Compound & Space group & System & Method & Surface energy [J/m2] \\
\hline
Nb8Pd & Fmmm & (001) surface, 13.7 Å film & DFT-r2SCAN & 2.56 \\